Computed values

N on the C site adjacent to a Si vacancy (N_C–V_Si) in beta-SiC (3C polytype, charge 0, spin 3/2, about C3v symmetry, nucleus: C with 4 Si at 1.88 to 1.90 Å, 2.91 Å from the atom with the most spin, mean of 6 alike) was studied in DD-PBE0 on HSE06 geometries (remark: a state with opposed spins is lower; not HSE06's ground state), where its ¹³C Fermi contact term a equals 5.81 MHz, its anisotropic ¹³C HFC A_aniso (A∥ = A_iso + 2A_aniso) equals 1.56 MHz and its integrated spin magnetization in the atom's Voronoi volume equals 0.042 electrons.